Mo3WO12 (molybdenum tungsten oxide) (space group #6)
functional: DFT-HSE06
remark: doubtful: the cell and its end members may not have kept one structure
WO3–MoO3 mixing energy (Pbcm endmembers as reference): 2.878 meV atom⁻¹